Formula & Symmetry & Theory & Remark & Energy of formation [eV/atom] \\
\hline
cesium potassium bromide CsK2Br3 & P-3m1, No. 164 & HSE06 & doubtful: it includes the strain energy of another functional's geometry & -1.93 \\
ZrHf2S2Se4 & C2/m, No. 12 & r2SCAN+rVV10 & - & -1.66 \\
La2CdAl7 intermetallic & P4mm, No. 99 & r2SCAN+rVV10 & - & -0.38 \\
lead selenide Pb2Se3 & R-3m, No. 166 & SCAN & doubtful: it includes the strain energy of another functional's geometry & -0.29 \\
WCo5 intermetallic & P-62m, No. 189 & SevenNet-0 (machine-learned potential) & - & -0.12 \\
TiTaWAl & F-43m & LDA & - & -0.17 \\
V5Pt3 intermetallic & P-4m2, No. 115 & HSE06 & - & -0.51 \\
strontium yttrium silicide Sr3YSi4 & Cm, No. 8 & r2SCAN & - & -0.56 \\